Calculated properties

rev-vdW-DF2 run on SiHOCH(CH2N(CH3)2)(CH3) adsorbed on Ni(111) (remark: this method missed its lab check) finished: ΔEf (references: CH4(g), NH3(g), H2O(g), SiH4(g), H2(g)) = 1.66 eV